DFT results

Calculations on the reaction [C2H3O2]* + CoCp(CO)2 → [C2H3O2]Co(C5H5)(CO)* + CO (CoCp(CO)2 = dicarbonyl(cyclopentadienyl)cobalt) at a full inhibitor layer of acetic acid (bound by AcOH + OH* → C2H3O2* + H2O; 0.7 per nm²) on methylated amorphous SiO2 (a model of SiOCH), with 2.8 Si-CH3 and 1.4 OH per nm² (1.45 nm² cell, gas at 10 Pa) with transition-state theory on r²SCAN+rVV10 (remark: not checked against measurements; one patch of a glass that a learned potential made; the slab may have a lower form; with estimated vibrations) yield a log₁₀ of the Arrhenius prefactor for the surface reaction starting from the adsorbed state, in s⁻¹, at 250 °C of 12.3 and a log k (base 10, k in s⁻¹) for the surface reaction from the adsorbed state at 250 °C of -8.6.
With transition-state theory on optB88-vdW//r²SCAN+rVV10, we obtain for the reaction [C4H11O3Si]* + Mo(CO)6 → [C4H11O3Si]Mo(CO)5* + CO at a full inhibitor layer of butyltrihydroxysilane (bound by Si(nBu)(OH)3 → SiC4H11O3* + ½ H2; 5.6 per nm²), less one molecule per cell, on pristine TiN(100) (lateral cell area 1.78 nm², under 10 Pa of gas) (remark: not checked against measurements; a higher saddle may lie on the way; a structure isn't fully relaxed; from a constrained structure, not a true saddle; its electronic state is in doubt; the separated products may be too high; with estimated vibrations) a lg(r_net / s⁻¹) per site, competing pathways excluded, T = 150 °C of -28.6, a lg(r_net / s⁻¹) per site, competing pathways excluded, T = 250 °C of -23.5 and a lg(r_net / s⁻¹) per site, competing pathways excluded, T = 350 °C of -20.0.
Calculations on the initial uptake of Mo(C6H6)2 with no inhibitor on oxidised Co, modelled as wurtzite CoO(0001) with 5.7 nm⁻² bridging OH, against amorphous SiO2 with 4.1 nm⁻² OH (10 Pa precursor partial pressure) with transition-state theory on rev-vdW-DF2//r²SCAN+rVV10 (no better than guessing on published processes) (remark: this method missed its lab check on sticking probabilities; first steps on ideal surfaces, not a film's selectivity; one patch of a glass that a learned potential made; the limits are for a further step that takes 1 s or no time; the slab has a lower form; this approach missed its lab check on selectivity; this method nearly closes the oxide's gap; uptake on SiO2 may be too low; uptake on oxidised Co may be too low) yield a lower limit of log10 of the uptake rate on oxidized Co over that on SiO2 at 150 °C of -2.4, a lower limit of log10 of the uptake rate on oxidized Co over that on SiO2 at 250 °C of -1.8, a lower limit of log10 of the uptake rate on oxidized Co over that on SiO2 at 350 °C of -1.4, an upper limit of log10 of the uptake rate on oxidized Co over that on SiO2 at 150 °C of 1.0, an upper limit of log10 of the uptake rate on oxidized Co over that on SiO2 at 250 °C of 3.6 and an upper limit of log10 of the uptake rate on oxidized Co over that on SiO2 at 350 °C of 5.3.
Calculations on H2O adsorbed on a full inhibitor layer of pivalic acid (bound by tBuCOOH + OH* → C5H9O2* + H2O; 3.3 per nm²) on amorphous HfO2 with 6.7 OH per 100 Å² of surface (lateral cell area: 1.19 nm²) with r²SCAN+rVV10 (remark: this method missed its lab check on layers' densities and losses; includes a rearrangement of the surface; one patch of a glass that a learned potential made) yield a molecular adsorption energy, E(surface + molecule) − E(surface) − E(molecule) of -0.97 eV.
With r²SCAN+rVV10, we obtain for the reaction C3H9OSi* + H* → C3H10OSi at a full inhibitor layer of (dimethylamino)trimethylsilane (bound by SiMe3(NMe2) + H* → SiC3H9* + C2H7N; 2.8 per nm²) on wurtzite CoO(0001) with 5.7 bridging OH per nm² (a model of cobalt's native oxide) (1.40 nm² cell) (remark: the saddle may be that of another motion) a dTS(H–O) of the bond formed in the reaction of 0.97 Å, an O–H separation at the saddle point for the bond that breaks of 3.23 Å, an O-Co interatomic distance at the TS geometry (min. of 3 bonds broken in the reaction) of 2.13 Å, a longest oxygen–cobalt distance in the transition state among the 3 such bonds broken in the reaction of 4.10 Å, a minimum possible magnitude of the transition state's imaginary frequency of 171 1/cm and a ΔZPE‡ of -0.02 eV.
Calculations on the reaction N-H* + Hf(NEtMe)4 → N-Hf(NEtMe)3* + HNEtMe (Hf(NEtMe)4 = tetrakis(ethylmethylamido)hafnium) on non-crystalline Si3N4 with areal densities of 4.3 F and 4.3 NH per square nanometre (lateral cell area: 1.16 nm²) with r²SCAN+rVV10 (remark: not checked against measurements; its edge-sharing tetrahedra may be unusually reactive; one patch of a glass that a learned potential made; the slab has a lower form) yield a reaction energy with the products still adsorbed, referenced to the separated reactants of -1.59 eV, an overall energy change of reaction from isolated reactants to isolated products of -1.00 eV and a by-product desorption energy of 0.59 eV.
Calculations on the reaction MoO2(acac)2 → C10H13MoO6* + H* (by C-H scission; MoO2(acac)2 = bis(acetylacetonato)dioxomolybdenum) on clean Ru(0001) surface (lateral cell area 1.57 nm², under 10 Pa of gas) with transition-state theory on r²SCAN+rVV10 (remark: this method missed its lab check on sticking probabilities; a bond of the adsorbed molecule is much longer than in the gas; a structure isn't fully relaxed) yield an Arrhenius activation energy referenced to the adsorbed state at 250 °C of 0.07 eV, a log₁₀ of the Arrhenius prefactor for the surface reaction starting from the adsorbed state, in s⁻¹, at 250 °C of 13.7 and a log k (base 10, k in s⁻¹) for the surface reaction from the adsorbed state at 250 °C of 12.9.
With optB88-vdW//r²SCAN+rVV10, we obtain for the reaction C11H26NSi* + H2O → C11H27NSi + OH* at a full inhibitor layer of (dimethylamino)dimethyl(octyl)silane (bound by SiMe2(nOct)(NMe2) → SiC11H26N* + CH3*; 1.3 per nm²) on clean W(110) surface (lateral cell area: 1.48 nm²) (remark: r2SCAN+rVV10 missed its lab check on layers' densities and losses; crowded by its periodic images; the products lie above the transition state) an Ea from the adsorbed state of 0.50 eV and an ETS relative to the separated reactants of 0.29 eV.
With transition-state theory on optB88-vdW//r²SCAN+rVV10, we obtain for the reaction [C4H9S]* + TaCl5 → Cl* + [C4H9S]TaCl4 at a full inhibitor layer of butanethiol (bound by BuSH → C4H9S* + ½ H2; 5.9 per nm²) on clean Mo(110) surface (lateral cell area 1.54 nm², under 10 Pa of gas) (remark: not checked against measurements; an inhibitor lifts off the surface, over an unknown barrier; from a constrained structure, not a true saddle; includes a rearrangement of the surface; the top may be a constrained point on the way into the layer; with estimated vibrations) a log k (base 10, k in s⁻¹) for the surface reaction from the adsorbed state at 400 °C of -3.7 and a log10(k_−1/s⁻¹) for the reverse step at 400 °C of 12.8.
With transition-state theory on HSE06-D3(BJ)//r²SCAN+rVV10, we obtain for SiHCl3 adsorbed on Ge(100)-2×1:H, with a single H on every dimer atom (lateral cell area 1.28 nm², under 10 Pa of gas) (remark: not checked against measurements) a log10 of the equilibrium fractional coverage by the intact molecule at 250 °C, ignoring reactions of -8.3.
With transition-state theory on r²SCAN+rVV10, we obtain for the reaction [C4H9S]* + HfCp2Me2 → Me* + [C4H9S]Hf(C5H5)2Me (HfCp2Me2 = bis(cyclopentadienyl)dimethylhafnium) at a full inhibitor layer of butanethiol (bound by BuSH → C4H9S* + ½ H2; 6.1 per nm²), less one molecule per cell, on clean Cu(111) surface (lateral cell area 1.48 nm², under 10 Pa of gas) (remark: not checked against measurements; a structure isn't fully relaxed; from a constrained structure, not a true saddle; with estimated vibrations) an Arrhenius activation energy referenced to the adsorbed state at 250 °C of 3.73 eV, a log₁₀ of the Arrhenius prefactor for the surface reaction starting from the adsorbed state, in s⁻¹, at 250 °C of 12.0, a log k (base 10, k in s⁻¹) for the surface reaction from the adsorbed state at 250 °C of -23.9 and a log10 of the reaction probability per impingement at T = 250 °C of -36.7.
Calculations on the reaction Si3H8 → SiH(SiH3)2* + H* (opening one of the surface's Si-Si bonds) on Si(110) covered by a monolayer of hydrogen (one atom bound to each uppermost Si) (lateral cell area: 1.25 nm²) with rev-vdW-DF2//r²SCAN+rVV10 (remark: r2SCAN+rVV10 missed its lab check on barriers) yield an Ea from the adsorbed state of 2.40 eV and an ETS relative to the separated reactants of 2.04 eV.